DFT-r2SCAN predicts that SrS3 [P-421m] has a heat of formation of -1.2 eV per atom.
DFT-PBEsol gives MgP2 [Cmce] a cell volume per atom of 18 Å^3/atom.
CHGNet 0.3.0 (machine-learned potential) predicts that zinc-blende CdS has a G_H of 5.52 GPa, a VRH-averaged elastic modulus E of 15.87 GPa, a C11 of 44.43 GPa, a C12 of 39.89 GPa, a C44 of 9.87 GPa and a Poisson's ratio ν_H in the Hill approximation of 0.436. In experiments on CdS (P63mc), the Young's modulus is 41 GPa (polycrystal, 298 K). In experiments on CdS (hexagonal, P63mc), the shear modulus is 15 GPa (293 K, polycrystal average from single-crystal data) and the Poisson's ratio is 0.38 (polycrystal, 293 K).
DFT-r2SCAN predicts that MnFe3 [Pmma] (+1.5% uniaxial strain along [100]) has a D(E) averaged from about 0.2 eV below to about 0.2 eV above E_F of 0.746 states/eV per atom, a spin polarisation in the vicinity of the Fermi level of -60.92 %, a highest spin moment of any atom of 3.587 Bohr magnetons, an E(ε) − E(0) of 2.122 meV/atom and a longitudinal stress in uniaxial tension (+) or compression (−) of -2.735 GPa.
SCAN0 predicts that Li2HgSiS3Se [Cc] (remark: doubtful: it includes the strain energy of another functional's geometry) has an E_rel (reference: Cm ordering, 67% unlike pairs) of 4.141 meV/atom.
DFT-r2SCAN gives Ba2Mg6Si2Ge [Ima2] a heat of formation of -0.3 eV per atom.
DFT-PBEsol predicts that magnesium lanthanum zirconium oxide (MgLa2ZrO6) [R-3] has a heat of formation of -3.4 eV per atom.
DFT-PBEsol predicts that Au2AlGaSSe3 [P1] has a transverse wave speed c_T in a polycrystalline solid of 1.500 km s⁻¹ and a Debye characteristic temperature from elastic data of 175.7 K.
EAM (force field) gives FePd6Cu [P4/mmm] a min. optical phonon freq. at Γ (imag. as negative) of 97.11 cm-1.
rVV10 predicts that C14H18Br2N2Pd [P-1] (remark: doubtful) has a CBM effective mass of 5.38 m_0.
LAK predicts that Pb2SeS3 [Pmc21] has a median photon energy of the optical transitions of 4.203 eV.
rev-vdW-DF2 predicts that 4Ha-TaSe2 (under biaxial strain of +1.5% in the (0001) plane) has a D(E) averaged from about 0.4 eV below to about 0.4 eV above E_F of 0.693 states/eV per atom, an E(ε) − E(0) of 5.851 meV/atom and an average in-plane stress (tensile positive) of 2.832 GPa.
BEEF-vdW gives the Sc-Co-Ga compound Sc3Co2Ga [P4/mmm] (magnetic ordering: ferromagnetic) a heat of formation of -0.5 eV per atom.
GW (G0W0 from PBEsol) predicts that C7H6P2 [P21] has a theoretical bandgap energy of 4.0 eV.
BLYP predicts that silver copper bromide (Ag3CuBr8) [R-3m] has a D(E) averaged from about 0.4 eV below to about 0.4 eV above E_F of 1.009 states/eV per atom.
DFT-PBEsol predicts that ZnSiSbAs [I2_12_12_1] has a heat of formation of 0.0 eV per atom.